{"formula": "C vacancy with added H near the interface of nitrided SiO2 on the polar faces of 4H-SiC", "case": "interface 1, nitrided SiO2 against the Si face ((0001)) of 4H-SiC, 3.8 Å into the 4H-SiC", "xc": "TASK", "remark": "one site in one model; a metastable level in HSE06; the same calculation in HSE06 missed its lab check", "Fermi level above the 4H-SiC VBM at which charge states +3 and +2 have equal formation energy [eV]": 0.45, "Fermi level above the 4H-SiC VBM at which charge states +2 and +1 have equal formation energy [eV]": 0.26}